| formula | case | method | remark | result |
|---|---|---|---|---|
| methylated amorphous SiO2 (a model of SiOCH), with 2.8 Si-CH3 and 1.4 OH per nm² | reaction Ru(PhEt)(Et-chd) → Ru(PhEt)* + Et-chd (Ru(PhEt)(Et-chd) = (1-ethyl-1,4-cyclohexadiene)(ethylbenzene)ruthenium), 1.45 nm² cell | HSE06-D3(BJ)//r2SCAN+rVV10 | r2SCAN+rVV10 missed its lab check on barriers; a lower path may exist; from a constrained structure, not a true saddle; one patch of a glass that a learned potential made; the slab may have a lower form | ΔE‡ (from the adsorbed state) 1.82 eV; TS energy relative to separated reactants 0.81 eV |
| otherwise hydrogen-terminated Si(110) surface | reaction SiH3* → SiH* + H2(g) (elimination from an adsorbed fragment; the group's H leaves with one of its own H atoms) at two bonded surface atoms (Si-SiH3 and Si-H), 1.25 nm² supercell | RPBE//r2SCAN+rVV10 | not checked against measurements; the saddle covers only part of the step | forward reaction barrier, Ea,fwd 2.00 eV; effective energy barrier including the desorption step (largest climb from any state to any later state) 2.00 eV |